Simulation summary

| formula | symmetry | theory | real part of the relative permittivity at 633 nm | Im(ε) at 633 nm |
|---|---|---|---|---|
| YPtGa2Al4 | P4/mmm, No. 123 | DFT (r2SCAN) | 0.04 | 23 |